Computed values

Compound & Symmetry & Case & Functional & Remark & Result \\
\hline
Zn$_{2}$Cd$_{2}$SeTe$_{3}$ & Amm2 & - & PET-MAD-S 1.6 (machine-learned potential) & - & formation energy -0.6 eV per atom \\
La$_{4}$Zn$_{4}$As$_{3}$P & Imm2 & - & DFT-HSE06 & - & density of states within about 0.4 eV of the Fermi level 0.270 states/eV per atom; energy of mixing from LaZnAs and LaZnP in the P63/mmc structure 3.558 meV/atom \\
MgCd$_{2}$HgSe$_{4}$ & Pmm2 & - & PET-OMAD-S+D3(BJ) (machine-learned potential) & - & bulk modulus 54 GPa \\
Cu2HgSnSTe3 & Cm & at 1.5 GPa & DFT-PBEsol & - & density of states within about 0.2 eV of the Fermi level 0.077 states/eV per atom \\
ordered Sn$_{0.125}$Ge$_{0.25}$Si$_{0.625}$ & P$\bar{4}$2m & +1% uniaxial strain along [001] & DFT-r2SCAN & - & lattice constant a 5.622 Å; lattice constant c 5.687 Å; density 3.736 g/cm³; mean distance to the nearest neighbour 2.418 Å; shortest distance from Sn to its first shell of neighbours 2.539 Å; longest distance from Sn to its first shell of neighbours 2.539 Å \\
ordered Sn$_{0.3}$Si$_{0.7}$ & I$\bar{4}$m2 & +3% uniaxial strain along [110], other dimensions held & SevenNet-l3i5 (machine-learned potential) & - & lowest optical phonon at the zone centre (negative if imaginary) 45.18 cm⁻¹ \\
Ga6NP5 & Pmm2 & - & DFT-r2SCAN & - & lowest optical phonon at the zone centre (negative if imaginary) 75.29 cm⁻¹; mean lattice thermal conductivity at 300 K 25.23 W/(m K); mean lattice thermal conductivity at 300 K with a single isotope of each element 26.04 W/(m K) \\
K2AuCuTe2 & P-6m2 & - & DFT-r2SCAN & without LO-TO splitting & highest zone-center phonon 146 cm⁻¹ \\
orthorhombic ZnSnN2 & Pna21 & - & DFT-r2SCAN & - & volume 13 Å³ per atom \\
BaIr$_{2}$Sn$_{2}$ & I4/mmm & - & DFT-r2SCAN & - & lowest optical phonon at the zone centre (negative if imaginary) 75.56 cm⁻¹ \\
CoCu$_{2}$Sn$_{2}$ & P$\bar{6}$m2 & - & RPA@r²SCAN & - & formation energy -0.1 eV per atom \\
Pb$_{2}$TaO$_{4}$ & I4/mmm & at 2 GPa & DFT-HSE06 & without LO-TO splitting & highest zone-center phonon 569 cm⁻¹ \\